Computed values

r2SCAN+rVV10 gives the lanthanum gold gallium selenide La₂AuGaSe₅ in Cmc2₁, no. 36 a me* (DOS) of 0.23 m0, an effective density of states at the conduction band edge at 300 K of 2.8e+18 cm^-3, an energy offset of the second conduction band from the first of 0.71 eV, a mh of 0.98 m0, a density of states effective mass of holes of 1.1 m0 and an effective density of states for holes at T = 300 K of 2.8e+19 cm^-3.